Crystal, Symmetry, Case, Theory, Theoretical minimum vertical band gap [eV]
lead titanium oxide PbTiO3, #99, (001) in-plane biaxial strain of +1.2%, LDA, 1.642